First-principles data

Formula; Space group; System; Theory; Remark; Surface energy [J/m2]
tetragonal Cd4 Mg1 O5; I-4; (100)-oriented surface, 15.7 Å film; SevenNet-l3i5 (machine-learned potential); -; 1.35
monoclinic Ba1 O8 Ti1 V2; C2/m; (110)-oriented surface, 14.1 Å film; LDA; doubtful: it includes the strain energy of another functional's geometry; 1.60
tetragonal Fe1 Mo1 Ni1 Pt1; I-4m2; (100)-oriented surface, 7.2 Å film; PBEsol; -; 2.81
trigonal Bi2 Hg1; P-3m1; (0001)-oriented surface, 10.7 Å film; r2SCAN+D4; -; 0.95
K2Na2HgAs2; R-3m; (0001) surface, 9.4 Å film; HSE03; doubtful: it includes the strain energy of another functional's geometry; 0.11
tetragonal Al1 Co1 Ge1; P4/nmm; (100)-oriented surface, 9.7 Å film; PBEsol; -; 1.56
Sc2C; P-3m1; (10-10) surface, 11.4 Å film; PBEsol; doubtful: the cells may differ in a second way, such as a distortion that only some of them made, so their differences needn't come from the stated change; 1.65
tetragonal Rh1 V1; P4/mmm; (101)-oriented surface, 8.7 Å film; WC; doubtful: it includes the strain energy of another functional's geometry; 2.57
cubic Ag1 La1 Y1 Zn1; F-43m; (110)-oriented surface, 12.9 Å film; LDA; doubtful: it includes the strain energy of another functional's geometry; 1.02
tetragonal Al1 Fe2; I4/mmm; (100)-oriented surface, 5.7 Å film; MEAM (force field); -; 2.18
Ni2H; P-3m1; (10-11) surface, 9.6 Å film; r2SCAN+rVV10; doubtful: it includes the strain energy of another functional's geometry; 2.02
Mo2CSi; P-6m2; (11-20) surface, 8.9 Å film; PBEsol; -; 2.68
Ta2Ni3Ge; P63/mmc; (10-10) surface, 12.6 Å film; r²SCAN; -; 2.75
orthorhombic Au2 Ba1 Ca2; Cmc21; (010)-oriented surface, 14.6 Å film; HSE03+SOC; doubtful: it includes the strain energy of another functional's geometry; 0.49
orthorhombic Ge1 Ir1; Pnma; (100)-oriented surface, 13.9 Å film; PET-OMat-S (machine-learned potential); -; 1.91
Ti5Ru4Zn; P4/mmm; (110) surface, 8.6 Å film; PBEsol; -; 2.59